| Formula | Case | Theory | Result |
|---|---|---|---|
| first-order saddle point on the gas-phase protolysis pathway from Pt(CH3O)2F4 + CH3OH to Pt(CH3O)3F3 + HF | triplet pathway | ωB97X-D3(BJ) | H-F distance (forming bond) 0.94 Å; H-F Mayer bond order (forming bond) 0.92 |
| gas-phase silyl group transfer between HfF4 and SiHCl3 producing Hf(SiCl3)F3 and HF | - | ωB97X-D3(BJ) | H-F distance (new bond in the second product) 0.93 Å; H-F Mayer bond order (new bond in the second product) 0.97 |
| first-order saddle point on the gas-phase protolysis pathway from Ti(CH3O)2F2 + CH3OH to Ti(CH3O)3F + HF | along the singlet reaction coordinate | ωB97X-D3(BJ) | H-F distance (forming bond) 1.11 Å; H-F Mayer bond order (forming bond) 0.54 |
| the reactant complex of the gas-phase protolysis SiF4 + (CH3)2NNH2 → SiF3NHN(CH3)2 + HF | singlet | ωB97X-D3(BJ) | H-F distance (bond that the reaction forms) 2.31 Å; H-F Mayer bond order (bond that the reaction forms) 0.00 |